Computed values

[DFT-LDA] MnPd2Cu (Fm-3m, No. 225): cell volume per atom = 13.1 Å³ per atom
[DFT (PBEsol)] BaGe2Sn3 (P6/mmm, No. 191): cell volume per atom = 27.5 Å³ per atom
[TM] Ti2RuSi2 (C2/m, No. 12): cell volume per atom = 14.5 Å³ per atom
[OFR2] BaPt3Cu2 (P6/mmm, No. 191): cell volume per atom = 17.7 Å³ per atom
[DFT-LDA] BSF (R3m): cell volume per atom = 12.8 Å³ per atom
[rVV10] AuBO2 (C2/c): cell volume per atom = 13.4 Å³ per atom
[r2SCAN meta-GGA] Mg3NP (Pm-3m, No. 221): cell volume per atom = 14.3 Å³ per atom
[rVV10] Zr3SSe5 (P3m1), at 2 GPa: cell volume per atom = 24.3 Å³ per atom